Simulation summary

Compound & Symmetry & Case & Method & Remark & Result \\
\hline
Ag2Cu2Al & I4mm & (110) surface, 8.4 Å film & PBE+D4 & - & DOS near E$_F$ (about ±0.2 eV) 0.376 states/eV per atom \\
NiSe & P4/nmm & sheet, 2 layers & LDA & - & DOS near E$_F$ (about ±0.2 eV) 1.241 states/eV per atom \\
MgZr2TiBi2 & Immm & (100) surface, 8.3 Å film & LDA & - & DOS near E$_F$ (about ±0.2 eV) 0.954 states/eV per atom \\
TiNiSi$_2$(100) surface & Pmn2$_1$, #31 & 7.6 Å film & r²SCAN+rVV10 & - & DOS near E$_F$ (about ±0.2 eV) 0.423 states/eV per atom \\
WGeSi(100) surface & I4mm, #107 & 4.9 Å film & PBEsol & - & DOS near E$_F$ (about ±0.2 eV) 0.482 states/eV per atom \\
NiAl3 & R-3m & - & PBEsol & - & DOS near E$_F$ (about ±0.2 eV) 0.323 states/eV per atom; Fermi-surface average of v$_F$ 6.667 10⁵ m/s \\
ZrSnS$_2$Se$_2$ & P2/m, #10 & - & LDA & doubtful & DOS near E$_F$ (about ±0.2 eV) 0.176 states/eV per atom \\
CaNi$_2$Si$_2$(100) surface & I4/mmm, #139 & 8.0 Å film & LDA & - & DOS near E$_F$ (about ±0.2 eV) 0.587 states/eV per atom \\
VCo$_2$NiSi$_2$(010) surface & P2$_1$/m, #11 & 7.1 Å film & PBEsol & - & DOS near E$_F$ (about ±0.2 eV) 0.811 states/eV per atom \\
hexagonal close-packed Zr(0001) surface & - & 10.2 Å film & r²SCAN & - & DOS near E$_F$ (about ±0.2 eV) 1.436 states/eV per atom \\
hexagonal close-packed Os(10$\bar{1}$1) surface & - & 12.5 Å film & PBE & - & DOS near E$_F$ (about ±0.2 eV) 0.851 states/eV per atom \\
Y2Al3SnSi & Cm & (010) surface, 4.1 Å film & PBEsol & - & DOS near E$_F$ (about ±0.2 eV) 0.646 states/eV per atom \\
HfTi$_5$N$_6$(100) surface & C2/m, #12 & 9.0 Å film & LDA & - & DOS near E$_F$ (about ±0.2 eV) 0.352 states/eV per atom \\
MnVP$_2$(010) surface & Pmn2$_1$, #31 & 15.8 Å film & PBE & doubtful & DOS near E$_F$ (about ±0.2 eV) 0.820 states/eV per atom \\
WIrO$_4$(010) surface & Cmmm, #65 & 9.9 Å film & PBE & - & DOS near E$_F$ (about ±0.2 eV) 0.382 states/eV per atom \\
BAlSb$_2$ & R3m, #160 & - & PBE+D4 & doubtful & DOS near E$_F$ (about ±0.2 eV) 0.047 states/eV per atom \\